Calculated properties

* 4H-SiC, rhenium replacing silicon, 4H polytype, charge 0, spin 1/2, on the hexagonal site of Si, about Cs symmetry, nucleus: Re with 4 C at 2.00 to 2.01 Å, part of the defect and with the most spin: r²SCAN on HSE06 geometries (remark: transition-metal guests' couplings missed their lab check; a mean over unlike nuclei or directions; the orbital term is left out, and may be large) anisotropic ¹⁸⁷Re hyperfine constant b (A∥ = a + 2b) 144 MHz